DFT results

compound	space group	system	method	remark	result
tetragonal Pu<sub>2</sub>Pt<sub>2</sub>Ga	P4/mbm	-	PET-OMat-S (machine-learned potential)	not the ground state	G<sub>VRH</sub> 31.15 GPa; Hill-averaged Young's modulus 84.36 GPa; elastic constant C<sub>11</sub> 119.9 GPa; elastic constant C<sub>12</sub> 75.33 GPa; elastic constant C<sub>13</sub> 84.90 GPa; elastic constant C<sub>33</sub> 146.5 GPa
Be2SnPbBi4	I-4	-	PET-OMAD-S (machine-learned potential)	-	G<sub>VRH</sub> 17.97 GPa; Hill-averaged Young's modulus 47.19 GPa; elastic constant C<sub>11</sub> 57.45 GPa; elastic constant C<sub>12</sub> 35.41 GPa; elastic constant C<sub>13</sub> 33.96 GPa; elastic constant C<sub>33</sub> 57.21 GPa
tetragonal BaPbTa<sub>2</sub>O<sub>6</sub>	P4/mmm	-	MACE-MPA-0 (machine-learned potential)	-	G<sub>VRH</sub> 66.73 GPa; Hill-averaged Young's modulus 177.1 GPa; elastic constant C<sub>11</sub> 295.8 GPa; elastic constant C<sub>12</sub> 109.8 GPa; elastic constant C<sub>13</sub> 108.3 GPa; elastic constant C<sub>33</sub> 292.7 GPa
tetragonal HfTi<sub>3</sub>V<sub>8</sub>N<sub>4</sub>	I4mm	-	PET-OMat-S (machine-learned potential)	-	G<sub>VRH</sub> 77.39 GPa; Hill-averaged Young's modulus 205.3 GPa; elastic constant C<sub>11</sub> 349.4 GPa; elastic constant C<sub>12</sub> 123.3 GPa; elastic constant C<sub>13</sub> 129.2 GPa; elastic constant C<sub>33</sub> 310.1 GPa
hexagonal Ni<sub>6</sub>ZnIn	P-6m2	-	PET-OMat-S (machine-learned potential)	-	G<sub>VRH</sub> 57.42 GPa; Hill-averaged Young's modulus 154.2 GPa; elastic constant C<sub>11</sub> 239.7 GPa; elastic constant C<sub>12</sub> 134.5 GPa; elastic constant C<sub>13</sub> 108.6 GPa; elastic constant C<sub>33</sub> 285.9 GPa
tetragonal SrCoCdGa<sub>2</sub>	P4/mmm	-	MACE-MPA-0 (machine-learned potential)	-	G<sub>VRH</sub> 31.40 GPa; Hill-averaged Young's modulus 80.75 GPa; elastic constant C<sub>11</sub> 162.8 GPa; elastic constant C<sub>12</sub> 21.48 GPa; elastic constant C<sub>13</sub> 12.09 GPa; elastic constant C<sub>33</sub> 150.1 GPa
monoclinic Ba<sub>2</sub>HfZrSb<sub>4</sub>	P2/m	-	PET-MAD-S 1.6 (machine-learned potential)	-	G<sub>VRH</sub> 30.43 GPa; Hill-averaged Young's modulus 75.91 GPa; Poisson's ratio from the Hill-averaged bulk and shear moduli 0.247; longitudinal acoustic velocity (polycrystalline average) 3.702 km/s; polycrystalline transverse sound velocity 2.146 km/s; Debye temperature Θ<sub>D</sub> from the average sound velocity 222.4 K
monoclinic Na<sub>2</sub>H<sub>2</sub>Te	C2/c	-	DFT-PBEsol	-	G<sub>VRH</sub> 9.10 GPa; Hill-averaged Young's modulus 23.76 GPa; Poisson's ratio from the Hill-averaged bulk and shear moduli 0.305; longitudinal acoustic velocity (polycrystalline average) 3.297 km/s; polycrystalline transverse sound velocity 1.747 km/s
tetragonal Sr<sub>2</sub>Ca<sub>2</sub>Bi<sub>2</sub>Se	I4/mmm	-	PET-OMAD-S (machine-learned potential)	-	G<sub>VRH</sub> 19.90 GPa; Hill-averaged Young's modulus 49.70 GPa; elastic constant C<sub>11</sub> 81.29 GPa; elastic constant C<sub>12</sub> 5.85 GPa; elastic constant C<sub>13</sub> 11.44 GPa; elastic constant C<sub>33</sub> 76.63 GPa
LuMn6Se8	Fm-3m	-	PET-OMat-S (machine-learned potential)	not the ground state	G<sub>VRH</sub> 10.94 GPa; Hill-averaged Young's modulus 29.86 GPa; elastic constant C<sub>11</sub> 52.86 GPa; elastic constant C<sub>12</sub> 28.90 GPa; elastic constant C<sub>44</sub> 10.29 GPa; Poisson's ratio from the Hill-averaged bulk and shear moduli 0.365
trigonal CrTi<sub>3</sub>C<sub>2</sub>N<sub>2</sub>	P3m1	on the lattice of CrMo3C2N2	MACE-MPA-0 (machine-learned potential)	-	G<sub>VRH</sub> 118.8 GPa; Hill-averaged Young's modulus 312.4 GPa; elastic constant C<sub>11</sub> 477.6 GPa; elastic constant C<sub>12</sub> 167.8 GPa; elastic constant C<sub>13</sub> 185.2 GPa; elastic constant C<sub>33</sub> 509.5 GPa
orthorhombic Hf<sub>2</sub>NbSb	Ama2	-	PET-OMAD-S (machine-learned potential)	-	G<sub>VRH</sub> 52.02 GPa; Hill-averaged Young's modulus 137.1 GPa; Poisson's ratio from the Hill-averaged bulk and shear moduli 0.318; longitudinal acoustic velocity (polycrystalline average) 4.031 km/s; polycrystalline transverse sound velocity 2.083 km/s; Debye temperature Θ<sub>D</sub> from the average sound velocity 256.7 K
tetragonal NbMo<sub>5</sub>Ir<sub>2</sub>	P-4m2	-	SevenNet-l3i5 (machine-learned potential)	-	G<sub>VRH</sub> 64.94 GPa; Hill-averaged Young's modulus 179.7 GPa; elastic constant C<sub>11</sub> 381.8 GPa; elastic constant C<sub>12</sub> 224.4 GPa; elastic constant C<sub>13</sub> 177.7 GPa; elastic constant C<sub>33</sub> 394.7 GPa
trigonal VTaSiC<sub>3</sub>	P3m1	-	PET-MAD-S 1.6 (machine-learned potential)	-	G<sub>VRH</sub> 101.5 GPa; Hill-averaged Young's modulus 261.8 GPa; elastic constant C<sub>11</sub> 362.6 GPa; elastic constant C<sub>12</sub> 104.9 GPa; elastic constant C<sub>13</sub> 138.7 GPa; elastic constant C<sub>33</sub> 387.0 GPa
hexagonal Mg<sub>2</sub>ZnBN<sub>3</sub>	P6<sub>3</sub>/mmc	-	DFT-PBEsol	-	G<sub>VRH</sub> 39.53 GPa; Hill-averaged Young's modulus 106.6 GPa; elastic constant C<sub>11</sub> 185.7 GPa; elastic constant C<sub>12</sub> 96.62 GPa; elastic constant C<sub>13</sub> 58.90 GPa
orthorhombic HfNi<sub>3</sub>	Pmmn	-	SevenNet-l3i5 (machine-learned potential)	-	G<sub>VRH</sub> 48.75 GPa; Hill-averaged Young's modulus 134.7 GPa; Poisson's ratio from the Hill-averaged bulk and shear moduli 0.381; longitudinal acoustic velocity (polycrystalline average) 4.727 km/s; polycrystalline transverse sound velocity 2.072 km/s; Debye temperature Θ<sub>D</sub> from the average sound velocity 296.5 K